An O atom (bonded to 3 In and 1 Ga; 2.87 Å from the defect) at an O vacancy holding one H (charge -1; as H on metal; the missing O was bonded to 3 In and 1 Ga; nearest metals In at 1.9 Å, Ga at 2.1 Å, In at 2.1 Å, In at 2.6 Å and In at 3.3 Å) in amorphous InGaO_x (In/Ga = 2/1) was studied in r²SCAN (remark: such values missed their lab check; a learned potential made the glass; the structure isn't a minimum in HSE06; it may ionize in a larger cell; metals trap two of the electrons, and in HSE06 such forms are almost never as stable as charge +1), where its quadrupole coupling C_Q of ¹⁷O equals -3.23 MHz and its field-gradient asymmetry η equals 0.83.

Within LAK on r²SCAN geometries, an O atom (of a hydroxyl; neighbours Zn at 1.94 Å (which has 4 O), Zn at 2.08 Å (4 O); H at 0.971 Å; 0.97 Å from the defect) at an O vacancy holding two H (charge +2; as one H on metal and a hydroxyl; the missing O was bonded to 4 In; nearest metals In at 2.2 Å, In at 2.2 Å, In at 2.5 Å, Zn at 3.0 Å and In at 3.1 Å) in amorphous mixed oxide of indium, gallium and zinc in the atomic proportions 2:1:3 (remark: such values missed their lab check; a learned potential made the glass; includes a lasting rearrangement of the glass) is found to have a quadrupole coupling C_Q of ¹⁷O of -6.78 MHz and a field-gradient asymmetry η of 0.22.

An O atom (bonded to 1 In, 1 Ga and 2 Zn at 1.94 to 2.20 Å) in amorphous mixed oxide of indium, gallium and zinc in the atomic proportions 1:3:6 (quenched structure 8, no defects) was studied in r²SCAN (remark: such values missed their lab check; a learned potential made the glass), where its quadrupole coupling C_Q of ¹⁷O equals 1.98 MHz and its field-gradient asymmetry η equals 0.42.

Within LAK on r²SCAN geometries, an O atom (of a hydroxyl; neighbours In at 2.09 Å (which has 6 O), In at 2.19 Å (5 O); H at 0.976 Å; 0.98 Å from the defect) at interstitial H (charge +1; as a hydroxyl; nearest metals Zn at 2.5 Å, In at 2.6 Å, In at 2.6 Å, In at 3.3 Å and Zn at 3.4 Å) in amorphous In-Ga-Zn oxide (In:Ga:Zn = 4:1:1) (remark: such values missed their lab check; a learned potential made the glass; the sign means little, as η is near 1) is found to have a quadrupole coupling C_Q of ¹⁷O of -6.73 MHz and a field-gradient asymmetry η of 0.85.

An O atom (bonded to 2 Ga and 2 Zn at 1.88 to 2.18 Å) in amorphous Ga-Zn oxide (Ga:Zn = 1:5) (defect-free, quenched sample 4) was studied in r²SCAN (remark: such values missed their lab check; a learned potential made the glass; the sign means little, as η is near 1), where its quadrupole coupling C_Q of ¹⁷O equals -2.50 MHz and its field-gradient asymmetry η equals 0.99.

An O atom (bonded to 1 Ga and 3 Zn; 3.33 Å from the defect) at interstitial H (charge +1; as a hydroxyl; nearest metals Zn at 2.4 Å, Zn at 2.5 Å, Zn at 2.5 Å, Ga at 3.0 Å and Zn at 3.0 Å) in amorphous GaZnO_x (Ga/Zn = 1/1) was studied in HSE06 on r²SCAN geometries (remark: such values missed their lab check; a learned potential made the glass), where its quadrupole coupling C_Q of ¹⁷O equals 3.37 MHz.

An O atom (bonded to 2 In and 1 Ga; 3.86 Å from the defect) at an O vacancy (charge +2; the missing O was bonded to 2 In and 1 Ga; nearest metals Ga at 2.1 Å, In at 2.3 Å, In at 3.2 Å, In at 3.2 Å and Zn at 4.0 Å) in reduced-density amorphous InGaZnO4 (ρ = 4.75 g cm⁻³) was studied in LAK on r²SCAN geometries (remark: such values missed their lab check; a learned potential made the glass; includes a lasting rearrangement of the glass), where its quadrupole coupling C_Q of ¹⁷O equals 3.51 MHz.

Within r²SCAN, an O atom (bonded to 2 In and 2 Zn at 2.04 to 2.11 Å) in amorphous InZnO_x (In/Zn = 2/1) (quenched structure 4, no defects) (remark: such values missed their lab check; a learned potential made the glass) is found to have a quadrupole coupling C_Q of ¹⁷O of 2.05 MHz and a field-gradient asymmetry η of 0.88.

An O atom (bonded to 2 In and 2 Ga at 1.86 to 2.44 Å) in amorphous InGaO_x (In/Ga = 1/1) (quenched structure 7, no defects) was studied in r²SCAN (remark: such values missed their lab check; a learned potential made the glass), where its quadrupole coupling C_Q of ¹⁷O equals -2.86 MHz and its field-gradient asymmetry η equals 0.30.

An O atom (bonded to 1 In, 1 Ga and 1 Zn at 1.85 to 2.16 Å) in amorphous mixed oxide of indium, gallium and zinc in the atomic proportions 3:2:1 (quenched structure 5, no defects) was studied in HSE06 on r²SCAN geometries (remark: such values missed their lab check; a learned potential made the glass), where its quadrupole coupling C_Q of ¹⁷O equals 4.65 MHz.

Within r²SCAN, an O atom (bonded to 1 In, 1 Ga and 2 Zn; 2.98 Å from the defect) at an O vacancy holding two H (charge 0; as two H on metals; the missing O was bonded to 1 In, 2 Ga and 1 Zn; nearest metals Ga at 2.0 Å, Ga at 2.2 Å, In at 2.3 Å, Zn at 2.8 Å and Ga at 3.4 Å) in amorphous In-Ga-Zn oxide (In:Ga:Zn = 2:3:1) (remark: such values missed their lab check; a learned potential made the glass) is found to have a quadrupole coupling C_Q of ¹⁷O of -1.13 MHz and a field-gradient asymmetry η of 0.85.

Within r²SCAN, an O atom (bonded to 1 In and 2 Ga; 3.16 Å from the defect) at interstitial H (charge +1; as a hydroxyl; nearest metals Ga at 2.4 Å, Ga at 2.5 Å, Ga at 2.6 Å, Ga at 2.8 Å and Ga at 3.1 Å) in amorphous InGaO_x (In/Ga = 1/5) (remark: such values missed their lab check; a learned potential made the glass; includes a lasting rearrangement of the glass) is found to have a quadrupole coupling C_Q of ¹⁷O of 6.38 MHz and a field-gradient asymmetry η of 0.50.

An O atom (bonded to 3 Ga and 1 Zn; 2.42 Å from the defect) at interstitial H (charge -1; as H on metal; nearest metals Ga at 1.6 Å, Ga at 1.6 Å, Ga at 2.5 Å, Ga at 3.1 Å and Ga at 3.3 Å) in amorphous mixed oxide of indium, gallium and zinc in the atomic proportions 1:4:1 was studied in HSE06 on r²SCAN geometries (remark: such values missed their lab check; a learned potential made the glass; usually not the lowest form at this charge; includes a lasting rearrangement of the glass; the sign means little, as η is near 1), where its quadrupole coupling C_Q of ¹⁷O equals -2.36 MHz.

An O atom (bonded to 3 In and 1 Zn; 2.88 Å from the defect) at interstitial H (charge -1; as H on metal; nearest metals In at 1.7 Å, Zn at 2.2 Å, Ga at 3.0 Å, In at 3.1 Å and In at 3.5 Å) in amorphous In-Ga-Zn oxide (In:Ga:Zn = 10:1:1) was studied in HSE06 on r²SCAN geometries (remark: such values missed their lab check; a learned potential made the glass; usually not the lowest form at this charge; includes a lasting rearrangement of the glass), where its quadrupole coupling C_Q of ¹⁷O equals 2.53 MHz.

An O atom (bonded to 3 Ga at 1.85 to 2.06 Å) (the higher in coupling of 2 such) in amorphous GaZnO_x (Ga/Zn = 5/1) (quenched structure 6, no defects) was studied in r²SCAN (remark: such values missed their lab check; a learned potential made the glass), where its quadrupole coupling C_Q of ¹⁷O equals 5.94 MHz and its field-gradient asymmetry η equals 0.28.

Within r²SCAN, an O atom (bonded to 3 In and 1 Zn at 2.00 to 2.17 Å) in amorphous In-Zn oxide (In:Zn = 1:2) (defect-free, quenched sample 7) (remark: such values missed their lab check; a learned potential made the glass) is found to have a quadrupole coupling C_Q of ¹⁷O of 1.53 MHz and a field-gradient asymmetry η of 0.60.